DFT (r2SCAN) run on C2KO6Sc (0001) (space group R-3c, no. 167) finished: surface energy = 0.36 J/m2
r²SCAN+rVV10 run on In2S3Sr2 (space group I2_13, no. 199) finished: magnetic moment = 0.00 μB/atom
G0W0 with spin-orbit coupling run on MgSeSiSr4Te2 (space group P6_3/mmc, no. 194) finished: theoretical band gap = 1.41 eV
DFT (r2SCAN) run on GdLu7Mo12O48 (space group P1, no. 1) finished: shear modulus = 34 GPa, Young's modulus = 84 GPa
DFT (r2SCAN) run on C2TeZr3 (space group P-3m1, no. 164) finished: volume = 16.6 Å³/atom
DFT (r2SCAN) run on C6NaNb9S6 (space group P31m, no. 157) finished: density = 5.35 g/cm³, cohesive energy = 6.50 eV/atom, states at Fermi level = 0.466 per eV per atom
DFT (r2SCAN) run on MgN2Zr (space group P3m1, no. 156) finished: formation energy = -1.51 eV/atom
r²SCAN+rVV10 run on Cd31CmPTe23S8 (space group Cm, no. 8) (remark: the magnetic order is undecided) finished: largest atomic moment = 6.69 μB
hybrid DFT (HSE06) run on Ag2(AsF6)F (space group Fd-3m) finished: theoretical band gap = 3.00 eV
DFT (r2SCAN) run on O8TiZr3 (space group I-42m, no. 121) finished: density = 5.61 g/cm³, energy above competing phases = 22 meV/atom, cohesive energy = 7.32 eV/atom
DFT (r2SCAN) run on WMoO6 (space group P21/c) finished: theoretical band gap = 2.00 eV
r²SCAN+U run on LiFeO2 (lithium iron(III) oxide) (space group Fd-3m, no. 227) finished: theoretical band gap = 1.50 eV